We ran DFT-r2SCAN on SiSeS in Pna21 and found that its calculated VBM–CBM gap is 2.86 eV. We ran DFT-r2SCAN on K$_2$TaSbO$_6$ in Fm$\bar{3}$m and found that its shear modulus of elasticity is 132 GPa and its E is 322 GPa. When the KMg$_2$BiSe(102) surface in P2$_1$/c is calculated with r2SCAN+rVV10, the IP is 3.95 eV. We ran G0W0@r2SCAN on BPON$_2$ in Cc and found that its calculated spin-orbit-corrected G0W0 minimum direct gap is 8.34 eV and its calculated difference between the direct and fundamental band gaps (G0W0+SOC) is 0.06 eV. When Mn$_4$B$_6$O$_{13}$ in I$\bar{4}$3m is calculated with r2SCAN+U, the volume per atom is 9.6 Å³/atom. We ran DFT-r2SCAN on YZnAl in P63/mmc and found that its heat of formation is -0.52 eV per atom. We ran DFT-HSE06 on PbThTe3 in Fddd and found that its volume per atom is 40.9 Å³/atom. When 3C-SiC in F$\bar{4}$3m is calculated with DFT-r2SCAN, the largest principal value of the r2SCAN BTE lattice thermal conductivity tensor at 300 K is 491.53 W/mK. We ran DFT-r2SCAN on LaPt$_2$O$_4$ in I4$_1$/a and found that its ΔR between polarizations at 633 nm is 10 points, its average interband ε$_2$ from 800 to 2500 nm is 6.2, its volume-normalized absorption cross-section of a small spherical particle in water, averaged over λ = 700–1350 nm is 23.2 μm² per μm³ and its volume-normalized absorption cross-section of a small spherical particle in water, averaged over λ = 400–700 nm is 4.8 μm² per μm³. When La3YCr4O16 in P1 is calculated with r2SCAN+U, the bulk elastic modulus is 107 GPa. We ran DFT-r2SCAN on Ba$_7$HfTi$_6$O$_{21}$ in R3 and found that its calculated VBM–CBM gap is 2.89 eV. When Pr$_2$Sn$_2$O$_7$ pyrochlore is calculated with r2SCAN+rVV10, the volume per atom is 13.7 Å³/atom. When GaHfNbO6 in I-4 is calculated with DFT-r2SCAN, the bulk elastic modulus is 207 GPa. We ran r2SCAN+rVV10 on MgZnSi$_2$P$_4$ in P222$_1$ and found that its shear modulus of elasticity is 46 GPa and its E is 118 GPa. When NaAgAl$_3$Si in P4/nmm is calculated with DFT-r2SCAN, the volumetric mass density is 3.39 g/cc, the signed distance to the hull of all other phases (positive above) is 16 meV/atom, the cohesive energy E$_c$ is 3.30 eV per atom and the N(E$_F$) is 0.17 per eV per atom. When CuTi$_2$BSe$_2$ in P3m1 is calculated with DFT-r2SCAN, the volumetric mass density is 5.70 g/cc, the signed distance to the hull of all other phases (positive above) is 313 meV/atom, the cohesive energy E$_c$ is 4.85 eV per atom and the N(E$_F$) is 0.27 per eV per atom. We ran DFT-r2SCAN on the WC-type ZrS(10$\bar{1}$1) surface in P$\bar{6}$m2 and found that its E$_{surf}$ is 1.64 J/m². When Sr$_4$Ta$_3$O$_{10}$ in I4/mmm is calculated with DFT-r2SCAN, the bulk elastic modulus is 172 GPa. When CuScO$_3$ in Pnma (start: r²SCAN) is calculated with G0W0@r2SCAN, the G0W0 quasiparticle band gap (r2SCAN starting point) is 1.56 eV, the minimum spin-conserving direct band gap (r2SCAN+G0W0) is 1.62 eV, the CBM spin splitting (G0W0, r²SCAN starting point) is 0.00 eV and the spin splitting ΔE$_{VBM}$ (G₀W₀/r²SCAN) is 0.00 eV. We ran DFT-r2SCAN on Cu2CdSiTe2S2 in C2 and found that its aa component of the lattice thermal conductivity tensor at 300 K (BTE with r2SCAN force constants) is 3.58 W/mK, its lattice thermal cond. κ$_{latt}$ ∥ b (T = 300 K, r2SCAN, Boltzmann eq.) is 3.89 W/mK, its lattice thermal conductivity along the c axis at 300 K (BTE, r2SCAN) is 3.85 W/mK, its κ-weighted median phonon MFP (r2SCAN, BTE, 300 K) is 133.7 nm, its average lattice thermal conductivity κ$_L$ at 300 K without isotope scattering (Boltzmann transport equation, r2SCAN) is 3.78 W/mK and its four-phonon scattering fraction for heat-carrying modes at 300 K from the Boltzmann transport equation with r2SCAN is 13.8 %. We ran DFT-r2SCAN on MnFeN2 in P-4m2 and found that its shear modulus of elasticity is 52 GPa and its E is 141 GPa. When LiCaMgPTe in P3m1 is calculated with DFT-r2SCAN, the bulk elastic modulus is 48 GPa. When Hg$_4$As$_6$O$_{11}$ in C2/c is calculated with r2SCAN+rVV10, the heat of formation is -1.01 eV per atom. When BaBi4Sn4O15 in Cmc21 is calculated with DFT-r2SCAN, the heat of formation is -1.70 eV per atom.